Simulation summary

nitrogen incorporated in place of oxygen in the amorphous InGaZnO4 network, charge +1, as N bonded to an O, with O bonded to Ga at 1.89 Å, In at 2.17 Å, and N bonded to Ga at 1.94 Å, In at 2.22 Å, In at 2.31 Å; DFT-r2SCAN (remark: a learned potential made the glass); O-N bond length: 1.557 Å; wavenumber of the highest harmonic normal mode of the defect in a frozen host: 765 1/cm; Bader effective charge of that O: -0.89 e; Bader effective charge of that N: -0.87 e
cluster of 2 Ru atoms on adsorbate-free Ge(100) in the p(2×2) buckled-dimer reconstruction, lowest energy found, reactions with the surface allowed; r2SCAN+rVV10 (remark: this method missed its lab check; an atom lies within the surface; includes the cost of raising sunken adatoms to the surface; it reacts with the surface, and a lower structure may well be missing); average adatom–adatom binding energy per atom of the cluster, isolated-adatom reference (positive = attractive): 0.80 eV
Pca2₁ HfO2 with 12.5% Al on cation sites, compensated by vacancies on 3.12% of O sites, fully relaxed (zero stress), one Hf28Al4O62 SQS realization, single ferroelectric domain, Voigt axes 1 ∥ long lattice vector and 3 ∥ P counted from fluorite; DFT-HSE06 (remark: not checked against measurements; a more distorted form of the stress-free polar phase is lower); d33,f piezo coefficient of a clamped thin film (c-axis direction): -6.95 pm/V
Ga2O3 (gallium sesquioxide) [C2/m, no. 12], β-gallia-type structure, axes b < c < a, β = 104°, in hydrostatic tension; DFT-PBEsol (remark: past the first instability in r2SCAN); negative pressure −P at an average linear strain of 4%: 15.4 GPa; negative pressure −P at an average linear strain of 4.5%: 16.6 GPa; negative pressure −P at an average linear strain of 4.8%: 16.9 GPa